Calculations on orthorhombic cesium lead sulfide Cs5PbS4 in Pmmn, orthorhombic with r2SCAN+rVV10 yield an E_form of -1.08 eV per atom.
With r2SCAN+rVV10, we obtain for Li4Y3ScTe8 in R-3m an E_form of -1.49 eV per atom.
Calculations on triclinic thallium strontium iron bromide Tl2SrFeBr6 in P-1, triclinic with r2SCAN+U+rVV10 yield an E_form of -1.31 eV per atom.
Calculations on CrSnSe3 in P21/m with r2SCAN+rVV10 yield an E_form of -0.61 eV per atom.
Calculations on triclinic MoLuO4Br in P-1, triclinic with DFT (r2SCAN) yield an E_form of -2.60 eV per atom.
Calculations on tetragonal cesium thallium bismuth oxide Cs2TlBiO4 in I-4, tetragonal with DFT (r2SCAN) yield an E_form of -1.20 eV per atom.
With DFT (r2SCAN), we obtain for CeEuF6 in Fm-3m an E_form of -4.12 eV per atom.
With r2SCAN+U, we obtain for monoclinic neptunium tantalum oxide NpTaO5 in C2/c, monoclinic an E_form of -3.22 eV per atom.